DFT results

crystal; symmetry; system; method; result
Al₂C₂CrV₃; P3m1; spin-paired calculation; r2SCAN; V/N 11.6 A^3/atom
IrLuPtSc; F4̄3m; -; PBE; heat of formation -1.05 eV atom⁻¹
FeO(OH)·2H2O; P21; -; r2SCAN+rVV10; total magnetic moment per atom 0.00 Bohr magnetons per atom
Hg3AsSe4Br; P63mc; -; HSEsol; total magnetic moment per atom 0.00 Bohr magnetons per atom